Simulation summary

With HISS, we obtain for V_OH defect (one H inside an O vacancy) in a-In-Ga-Zn-O with In:Ga:Zn = 4:1:1 (averaged over sites) (remark: a learned potential made the glass; not checked against measurements; in r2SCAN it would probably ionise first at some sites) a minimum barrier for a single hop converting M–H to hydroxyl, q = +1 of 1.45 eV and an easiest single-hop barrier for hydrogen migration among the metal cations, charge state +1 of 1.71 eV.
With r2SCAN+rVV10, we obtain for rutile TiO2 with 2 Al for Ti and 1 O vacancy in 8 formula units (lowest arrangement found, (110) film at -2% biaxial strain, space group Cm, the ideal rutile cell's axes a ≤ b) (remark: this method missed its lab check; r2SCAN+rVV10 missed a lab check of how strain shifts anatase's soft mode; undoped rutile TiO2 comes out much too soft) a soft-mode frequency ωs in the a direction of 276 cm⁻¹, an ω_soft (E ∥ b) of 276 cm⁻¹, a soft TO mode frequency for E ∥ c of 199 cm⁻¹, an a-axis soft-mode contribution normalized to the a-axis ionic dielectric constant of 0.17, a b-axis soft-mode contribution normalized to the b-axis ionic dielectric constant of 0.17 and a ratio of the soft-mode dielectric strength to the ionic permittivity along c of 0.16.
With PBEsol ΔSCF on r2SCAN+rVV10 geometries, we obtain for a surface Si atom (bonded to 3 O, and to O of the adsorbate; 1.0 Å below the adsorbate-free surface's top heavy atom) beside reacted HCHO (turned into CH3O2 (with OH from the slab, on Si)) on silanol-terminated α-quartz SiO₂(0001) slab (geminal SiOH: 9.7 nm⁻²) (surface coverage 0.70 nm⁻²) (remark: its lab check passed, but had no case like this; other products may be lower) a Si 2p3/2 binding energy (referenced to the vacuum level of the adsorbate-free surface, calibrated to one measured line) of 108.41 eV and a Si 2p3/2 relative binding energy (substrate line set to zero) of -0.03 eV.
Calculations on a F-for-O substitution paired with a F-for-O substitution in cubic Y₂O₃ (energetically preferred configuration in each charge state) with HSE06 (remark: the supercell may bias an open shell's anisotropy; not checked against measurements) yield a lower bound over defect orientations of the formation energy change per unit tensile biaxial strain in the (001) plane, charge -1, Fermi level at VBM of -112 meV/%, a maximum dE_f/dε over defect orientations for biaxial tensile strain in the (001) plane, q = -1, EF at the VBM of -77 meV/%, a lowest slope of formation energy vs. tensile strain among defect orientations, uniaxial stress along [110], charge -1, Fermi level at the valence band maximum of -54 meV/% and a maximum strain derivative of the defect formation energy over orientations, uniaxial tension along [110], charge state -1, Fermi level at the VBM of -21 meV/%.